ZrCe₂K₃Se₆ (space group C2/m) was studied in HSE06, where its computed direct gap Eg^dir equals 0.62 eV.
Within r²SCAN, Pt₂TiMgSr (space group I4̄m2) (remark: metallic, and in good metals electrons carry most of the heat) is found to have a κe (Wiedemann–Franz, 300 K) of 14 W m⁻¹ K⁻¹, a K/G of 3.20, a longitudinal sound velocity of 3.92 km/s, a transverse speed of sound of 1.84 km/s, a vm of 2.07 km/s, a Debye temperature θD of 223 K and a κph,min of 0.55 W m⁻¹ K⁻¹.